{"formula": "ZrTiN", "sg": "#31", "case": "neutral vacancy on the Ti sublattice, relative to the pure elements, supercell of 24 atoms", "xc": "PET-OMat-S (machine-learned potential)", "formation energy [eV]": 3.5}
{"formula": "face-centered cubic Ir", "case": "neutral single vacancy, relative to the pure elements, supercell of 27 atoms", "xc": "SevenNet-l3i5 (machine-learned potential)", "formation energy [eV]": 1.1, "experiment": "Ir (Fm-3m): vacancy formation energy 1.97 eV"}
{"formula": "ordered Sn0.5Ge0.25Si0.25O2", "sg": "#12", "case": "neutral Ge-on-Sn antisite, relative to the pure elements, supercell of 36 atoms", "xc": "PBEsol", "remark": "doubtful: it includes the strain energy of another functional's geometry", "formation energy [eV]": -0.7}
{"formula": "ordered Hf0.25Zr0.75N", "sg": "#221", "case": "neutral Hf-on-Zr antisite, relative to the pure elements, supercell of 32 atoms", "xc": "PBEsol", "remark": "doubtful", "formation energy [eV]": -0.1}
{"formula": "In4Al2As5Sb", "sg": "#8", "case": "neutral Sb-on-As antisite (site 4 of 5), relative to the pure elements, supercell of 36 atoms", "xc": "PET-OMat-S+D3(BJ) (machine-learned potential)", "formation energy [eV]": 0.6}
{"formula": "beta-Li3Sb", "case": "neutral vacancy on the Li sublattice (next to 4 Li and 4 Sb), 32-atom host supercell, Li-rich regime", "xc": "SevenNet-0 (machine-learned potential)", "formation energy [eV]": 0.7}
{"formula": "BeCd3S2Se2", "sg": "#156", "case": "neutral S-on-Se antisite (next to 3 Be and 1 Cd), relative to the pure elements, supercell of 32 atoms", "xc": "PBEsol", "formation energy [eV]": 0.0}
{"formula": "ZrMoS4", "sg": "#187", "case": "neutral vacancy on the S sublattice (next to 3 Mo), relative to the pure elements, supercell of 24 atoms", "xc": "LAK", "remark": "doubtful: it includes the strain energy of another functional's geometry", "formation energy [eV]": 3.1}